DFT results

- ordered GaP0.6Sb0.4 (space group Imm2): HSE calculated band gap 0.9 eV
- In2BiTe (space group R-3m): r²SCAN lowest ω_opt(Γ) (< 0 if imaginary) 63.85 1/cm
- TiAgB (space group Cmcm): r²SCAN heat of formation -0.5 eV atom⁻¹
- wurtzite cadmium(II) selenide, +2.25% shear strain between [1-100] and [0001]: LDA energy relative to the unstrained structure 0.490 meV/atom, τ_shear 0.261 GPa
- Hf2CrN3 (space group Immm): r²SCAN a-axis length 3.125 Å, lattice parameter b 4.481 Å, unit-cell parameter c 9.360 Å, crystallographic density D_x 11.43 g/cc, average nearest-neighbor distance 2.173 Å, shortest Cr nearest-neighbour distance 2.174 Å
- K2PtSe2 (space group Cmc21): TM electron effective mass m* 0.62 mₑ
- Ti2CuAg3 (space group P-6m2): SevenNet-l3i5 (machine-learned potential) (remark: without LO-TO splitting) maximum zone-center phonon frequency (no LO-TO splitting) 206 1/cm
- IrRhCdIn (space group F-43m): r²SCAN electronic density of states near the Fermi level (within about 0.2 eV) 0.320 states/eV per atom, avg. Fermi velocity v_F 7.382 10⁵ m/s
- Ba4PtP (space group P2/m), -0.5% biaxial strain in the (010) plane: HSE volume 48 A^3/atom
- NbAuAl (space group I4mm): GGA-PBEsol Debye temperature (elastic) 318.1 K
- La2Rh4CuNiB2 (space group I4/mmm): SevenNet-l3i5 (machine-learned potential) lowest ω_opt(Γ) (< 0 if imaginary) -69.58 1/cm
- ordered Ge0.5Si5.5C (space group R3m), -0.8% uniaxial strain along [0001]: r²SCAN calculated band gap 0.0 eV
- CrB-type tantalum monoboride: GGA-PBEsol electronic density of states near the Fermi level (within about 0.2 eV) 0.210 states/eV per atom, avg. Fermi velocity v_F 6.672 10⁵ m/s, isotropic shear modulus μ (Hill approximation) 227.5 GPa, Young's modulus E in the Hill approximation 546.0 GPa, Poisson's ratio ν_H in the Hill approximation 0.200, v_L (polycrystal) 6.510 km/s
- Nb2TiSnS8 (space group P-1): rVV10 electronic density of states near the Fermi level (within about 0.4 eV) 0.428 states/eV per atom
- ordered Al0.75In0.25N (space group P-43m): N12 static dielectric constant ε_0 9
- Ni7Ge (space group Fm-3m), +2.4% biaxial strain in the (001) plane: GGA-PBEsol lowest ω_opt(Γ) (< 0 if imaginary) 94.79 1/cm
- ordered Lu2Te1.5S1.5 (space group Pm): PET-MAD-S 1.6 (machine-learned potential) bulk modulus 35 GPa
- As4SiS8 (space group F-43m): HSE calculated band gap 1.6 eV
- Hf4InGaC2 (space group P-6m2): r²SCAN+D3(BJ) volume 17 A^3/atom
- NaLiSnF6 (space group P312): GGA-PBEsol static dielectric constant ε_0 8
- Sr2CdSe2F2 (space group P-4m2): GGA-PBEsol heat of formation -2.4 eV atom⁻¹
- Hg5SeTe4 (space group I-4m2): Stillinger-Weber (force field) (remark: without LO-TO splitting) maximum zone-center phonon frequency (no LO-TO splitting) 201 1/cm
- HgIn4Sb4S (space group R3m), +2% uniaxial strain along [1-100], other dimensions held: HSE12 calculated lowest direct band-gap energy E_dir 0.373 eV, energy relative to the unstrained structure 2.359 meV/atom, uniaxial normal stress (compression negative) 1.102 GPa
- NaCuAsO4 (space group I-4): GGA-PBEsol (remark: doubtful) hole conductivity effective mass (directional harmonic mean) 3.214 mₑ
- Cs2MgH4 (space group I4/mmm), -1.6% uniaxial strain along [100]: AM05 lowest ω_opt(Γ) (< 0 if imaginary) 61.32 1/cm
- calcium wolframate (space group I41/amd): HSE (remark: doubtful: it includes the strain energy of another functional's geometry) E − E(I41/a) 33.56 meV/atom
- MgZn3SSe3 (space group Pmm2): DD-RSH-CAM calculated band gap 3.4 eV
- YTiPO (space group P4/nmm): rMS-RPBEl electronic density of states near the Fermi level (within about 0.2 eV) 0.417 states/eV per atom
- Ba2MgF6 (space group I4/mmm), -0.75% biaxial strain in the (001) plane: r²SCAN static dielectric constant ε_0 12
- Sr3AlO (space group Pm-3m): GGA-PBEsol volume 27 A^3/atom
- AuC2N3 (space group Cmcm): G0W0+BSE RI at 589 nm (incl. excitons) 2.441
- WV2TaC4 (space group Pmm2): HSE electronic density of states near the Fermi level (within about 0.2 eV) 0.344 states/eV per atom